Q: What does r2SCAN give for NiSi4Ta3 (space group No. 6)?
A: The D(E) averaged from about 0.4 eV below to about 0.4 eV above EF is 0.401 states/eV per atom.